1. In1 Pt2 Sc1 [P4/mmm, tetragonal]: r²SCAN electric field gradient V_zz at Pt -11.6 ×10²¹ V/m², (V_xx − V_yy)/V_zz at the Pt site 0.01
2. As2 Ir1 La2 O2 Pd1 [P4̄m2, tetragonal]: r²SCAN electric field gradient V_zz at Ir 2.17 ×10²¹ V/m², (V_xx − V_yy)/V_zz at the Ir site 0.00
3. Cs2 Hg1 I4 Sn1 [C2/m, monoclinic]: r2SCAN+rVV10 electric field gradient V_zz at Hg 9.84 ×10²¹ V/m², (V_xx − V_yy)/V_zz at the Hg site 0.89
4. Fe2 Pt1 Rh1 [P4/mmm, tetragonal]: r²SCAN electric field gradient V_zz at Pt 8.05 ×10²¹ V/m², (V_xx − V_yy)/V_zz at the Pt site 0.00
5. PuPd6Au [P4/mmm]: r²SCAN electric field gradient V_zz at Au 1.13 ×10²¹ V/m², (V_xx − V_yy)/V_zz at the Au site 0.00, size of the Au NMR quadrupolar coupling C_Q 14.9 MHz, frequency of the uppermost Au NQR line 7.46 MHz
6. NbPt12In3 [P4/mmm]: r²SCAN electric field gradient V_zz at Nb 0.09 ×10²¹ V/m², size of the Nb NMR quadrupolar coupling C_Q 0.680 MHz, frequency of the uppermost Nb NQR line 0.113 MHz
7. B2 Ca1 La1 Pt8 [P6/mmm, hexagonal]: r²SCAN electric field gradient V_zz at B -0.31 ×10²¹ V/m², size of the B NMR quadrupolar coupling C_Q 0.309 MHz, frequency of the uppermost B NQR line 0.154 MHz
8. Pd2 Pt1 Zr3 [P2₁/m, monoclinic]: r²SCAN electric field gradient V_zz at Pt 25.1 ×10²¹ V/m², (V_xx − V_yy)/V_zz at the Pt site 0.23
9. Co1 Ni3 Pt1 [P2₁/m, monoclinic]: r²SCAN electric field gradient V_zz at Pt -2.16 ×10²¹ V/m², (V_xx − V_yy)/V_zz at the Pt site 0.66
10. PtCuZn2 [Pmmn]: r²SCAN electric field gradient V_zz at Pt -2.07 ×10²¹ V/m², (V_xx − V_yy)/V_zz at the Pt site 0.49
11. Hf1 Pd4 Pt3 [Immm, orthorhombic]: r²SCAN electric field gradient V_zz at Hf 5.83 ×10²¹ V/m², (V_xx − V_yy)/V_zz at the Hf site 0.47, size of the Hf NMR quadrupolar coupling C_Q 475 MHz, frequency of the uppermost Hf NQR line 99.6 MHz
12. MgHf2CoIr2Al2 [P-4m2]: r²SCAN electric field gradient V_zz at Hf -8.32 ×10²¹ V/m²
13. CaCe2RhPt2Pb3 [Amm2]: r²SCAN electric field gradient V_zz at Pt 41.3 ×10²¹ V/m², (V_xx − V_yy)/V_zz at the Pt site 0.21
14. Ca1 Ga2 Ir2 [I4/mmm, tetragonal]: r²SCAN electric field gradient V_zz at Ir 24.0 ×10²¹ V/m², (V_xx − V_yy)/V_zz at the Ir site 0.00
15. Hg1 Th2 [I4/mcm, tetragonal]: r²SCAN electric field gradient V_zz at Hg 20.4 ×10²¹ V/m², (V_xx − V_yy)/V_zz at the Hg site 0.00
16. TlHgSbCl6 [P-31c]: r2SCAN+rVV10 electric field gradient V_zz at Hg 0.46 ×10²¹ V/m², (V_xx − V_yy)/V_zz at the Hg site 0.00, size of the Hg NMR quadrupolar coupling C_Q 4.33 MHz, frequency of the uppermost Hg NQR line 2.16 MHz
17. SrYAuTe3 [Pnma]: r2SCAN+rVV10 electric field gradient V_zz at Au -7.24 ×10²¹ V/m², (V_xx − V_yy)/V_zz at the Au site 0.25, size of the Au NMR quadrupolar coupling C_Q 95.8 MHz, frequency of the uppermost Au NQR line 48.4 MHz
18. Cu6 Ni1 Pt5 [Immm, orthorhombic]: r²SCAN electric field gradient V_zz at Ni 3.97 ×10²¹ V/m², (V_xx − V_yy)/V_zz at the Ni site 0.16, size of the Ni NMR quadrupolar coupling C_Q 15.6 MHz, frequency of the uppermost Ni NQR line 7.81 MHz
19. Au1 Co1 Se2 [P2₁/m, monoclinic]: r²SCAN electric field gradient V_zz at Au -39.8 ×10²¹ V/m², (V_xx − V_yy)/V_zz at the Au site 0.02
20. Cu1 Pt2 Ti1 [I4/mmm, tetragonal]: r²SCAN electric field gradient V_zz at Pt 7.54 ×10²¹ V/m², (V_xx − V_yy)/V_zz at the Pt site 0.00
21. La2 Pt1 Si1 [P2₁/m, monoclinic]: r²SCAN electric field gradient V_zz at Pt 42.0 ×10²¹ V/m², (V_xx − V_yy)/V_zz at the Pt site 0.28
22. Fe1 Hf1 Pt2 [I4/mmm, tetragonal]: r²SCAN electric field gradient V_zz at Hf -5.18 ×10²¹ V/m², size of the Hf NMR quadrupolar coupling C_Q 422 MHz, frequency of the uppermost Hf NQR line 90.5 MHz
23. Al1 Ba1 Pd1 Pt1 [R3m, rhombohedral]: r²SCAN electric field gradient V_zz at Pt 18.1 ×10²¹ V/m², (V_xx − V_yy)/V_zz at the Pt site 0.00
24. RhAu2Zn4 [I4/mmm]: r²SCAN electric field gradient V_zz at Au -7.76 ×10²¹ V/m², (V_xx − V_yy)/V_zz at the Au site 0.00, size of the Au NMR quadrupolar coupling C_Q 103 MHz, frequency of the uppermost Au NQR line 51.3 MHz